silver niobate in Cmcm; r2SCAN; average Bader volume of Ag 16.4 Å^3; average Bader volume of Nb 8.8 Å^3; average Bader volume of O 11.8 Å^3
Bi2CuTiS5 in Cmc21; r2SCAN+rVV10; DOS at E$_F$ with SOC 0.35 per eV per atom
Mg1 Ni3 O14 P4 in P2$_1$/c; r2SCAN+U; total magnetic moment per atom 0.00 μB/atom
Ga2 In1 Mg2 in P4/mbm; r2SCAN; interband ε$_2$ at 0.5 eV 122; interband ε$_2$ at 0.75 eV 72; interband ε$_2$ at 1 eV 85; interband ε$_2$ at 1.25 eV 59; interband ε$_2$ at 1.5 eV 34; interband ε$_2$ at 2 eV 16